DFT results

When the tetragonal AlInAs2 (112) [zincblende (110)]/monoclinic Pb2O3 (10-1) heterointerface is calculated with r2SCAN+rVV10 with HSE06 band edges, the hole barrier from AlInAs2 into Pb2O3 is 1.29 eV and the electron barrier from Pb2O3 into AlInAs2 is 0.70 eV.

We ran r2SCAN+rVV10 with HSE06 band edges on the tetragonal ZnGeAs2 (100)/cubic Ge (100) heterointerface, fit 2 (remark: this method missed its lab check) and found that its hole barrier from ZnGeAs2 into Ge is -0.24 eV and its electron barrier from Ge into ZnGeAs2 is 0.11 eV.

When Amm2 BaTiO3(010) on Fddd Sc2Se3(001) is calculated with r2SCAN+rVV10 with HSE06 band edges, the hole barrier from BaTiO3 into Sc2Se3 is -2.24 eV and the electron barrier from Sc2Se3 into BaTiO3 is 0.03 eV.

When I-42d ZnSnSb2(110) on I-42d AgAlTe2(110) is calculated with r2SCAN+rVV10 with dielectric-dependent hybrid r2SCAN band edges (remark: not checked against measurements), the hole barrier from ZnSnSb2 into AgAlTe2 is 1.02 eV and the electron barrier from AgAlTe2 into ZnSnSb2 is -0.94 eV.

We ran r2SCAN+rVV10 with HSE06 band edges on the tetragonal Zn3P2 (001)/orthorhombic Cs2Se3 (010) heterointerface and found that its hole barrier from Zn3P2 into Cs2Se3 is 1.43 eV and its electron barrier from Cs2Se3 into Zn3P2 is 0.96 eV.

When the cation-ordered rock-salt Li3NbO4 (100)/tetragonal PbTiO3 (210) heterointerface is calculated with r2SCAN+rVV10 with HSE06 band edges, the hole barrier from Li3NbO4 into PbTiO3 is -1.72 eV and the electron barrier from PbTiO3 into Li3NbO4 is 0.91 eV.

When the tetragonal HgCdTe2 (001) [zincblende (100)]/cubic InSb (100) heterointerface is calculated with r2SCAN+rVV10 with dielectric-dependent hybrid r2SCAN band edges (remark: not checked against measurements), the hole barrier from HgCdTe2 into InSb is -0.27 eV and the electron barrier from InSb into HgCdTe2 is 0.16 eV.

When the cubic CsH (100)/cubic BAs (110) heterointerface is calculated with r2SCAN+rVV10 with HSE06 band edges, the hole barrier from CsH into BAs is 0.59 eV and the electron barrier from BAs into CsH is 2.06 eV.

We ran r2SCAN+rVV10 with HSE06 band edges on the orthorhombic Ge2ON2 (110)/cubic AlP (110) heterointerface and found that its hole barrier from Ge2ON2 into AlP is -1.69 eV and its electron barrier from AlP into Ge2ON2 is 0.50 eV.

When the HfO2 (010) [Pbca]/cubic GaP (110) heterointerface is calculated with r2SCAN+rVV10 with HSE06 band edges, the hole barrier from HfO2 into GaP is -3.53 eV and the electron barrier from GaP into HfO2 is 0.26 eV.

We ran r2SCAN+rVV10 with HSE06 band edges on the rhombohedral Te4O9 (0001)/cubic BN (111)B heterointerface and found that its hole barrier from Te4O9 into BN is -0.12 eV and its electron barrier from BN into Te4O9 is -2.29 eV.

When the tetragonal Si3Ge (110) [diamond structure (100)]/orthorhombic Sb2Se3 (100) heterointerface is calculated with r2SCAN+rVV10 with HSE06 band edges, the hole barrier from Si3Ge into Sb2Se3 is -0.17 eV and the electron barrier from Sb2Se3 into Si3Ge is -0.68 eV.

When Fm-3m PbTe(110) on Pm-3m SrTiO3(110) is calculated with r2SCAN+rVV10 with HSE06 band edges, the hole barrier from PbTe into SrTiO3 is 2.66 eV.

We ran r2SCAN+rVV10 with HSE06 band edges on I41/a SrWO4(101) on P-3m1 SrZn2As2(10-11) and found that its hole barrier from SrWO4 into SrZn2As2 is -4.66 eV and its electron barrier from SrZn2As2 into SrWO4 is 0.20 eV.

We ran r2SCAN+rVV10 with dielectric-dependent hybrid r2SCAN band edges on I-42d ZnGeP2(110) on F-43m GaP(110) (remark: not checked against measurements) and found that its hole barrier from ZnGeP2 into GaP is 0.16 eV and its electron barrier from GaP into ZnGeP2 is -0.27 eV.

We ran r2SCAN+rVV10 with HSE06 band edges on the cuprite Cu2O (111)/orthorhombic Tl2BeF4 (100) heterointerface and found that its hole barrier from Cu2O into Tl2BeF4 is 1.61 eV and its electron barrier from Tl2BeF4 into Cu2O is -1.51 eV.

When the trigonal La2O3 (01-11)/tetragonal WO3 (001) heterointerface is calculated with r2SCAN+rVV10 with HSE06 band edges, the hole barrier from La2O3 into WO3 is 1.13 eV and the electron barrier from WO3 into La2O3 is 4.74 eV.

We ran r2SCAN+rVV10 with HSE06 band edges on the tetragonal PbTiO3 (100)/cubic TiPtGe (110) heterointerface and found that its hole barrier from PbTiO3 into TiPtGe is -2.29 eV and its electron barrier from TiPtGe into PbTiO3 is -0.93 eV.

We ran r2SCAN+rVV10 on the tetragonal CuInSe2 (110)/tetragonal Ga2AsP (112) [zincblende (110)] heterointerface, fit 2 (remark: not checked against measurements) and found that its hole barrier from CuInSe2 into Ga2AsP is 0.27 eV and its electron barrier from Ga2AsP into CuInSe2 is -1.10 eV.

When the cubic CdTe (100)/chalcopyrite AgInTe2 (001) heterointerface, fit 2 is calculated with r2SCAN+rVV10 (remark: not checked against measurements), the hole barrier from CdTe into AgInTe2 is -0.42 eV and the electron barrier from AgInTe2 into CdTe is 0.12 eV.

When the tetragonal ZnGeP2 (100)/cubic AlP (100) heterointerface, fit 2 is calculated with HSE (remark: not checked against measurements), the hole barrier from ZnGeP2 into AlP is 0.66 eV and the electron barrier from AlP into ZnGeP2 is 0.26 eV.

When the hexagonal MoTe2 (0001)/monoclinic Y2GeO5 (10-1) heterointerface is calculated with r2SCAN+rVV10 with HSE06 band edges, the hole barrier from MoTe2 into Y2GeO5 is 2.60 eV and the electron barrier from Y2GeO5 into MoTe2 is -2.06 eV.

When P63/mmc ScAl3C3(0001) on P63mc ZnO(0001)A is calculated with r2SCAN+rVV10 with HSE06 band edges, the hole barrier from ScAl3C3 into ZnO is 2.42 eV and the electron barrier from ZnO into ScAl3C3 is 0.63 eV.

We ran r2SCAN+rVV10 with HSE06 band edges on I-42d MgGeP2(001) on R3m BaTiO3(11-20) and found that its hole barrier from MgGeP2 into BaTiO3 is 2.72 eV and its electron barrier from BaTiO3 into MgGeP2 is 1.14 eV.